Crystal & Symmetry & System & Functional & Relative volume change [%] \\
\hline
1T-HfSe$_{2}$ & P-3m1 & at 1 GPa & PBE+D3(BJ) & -2.608 \\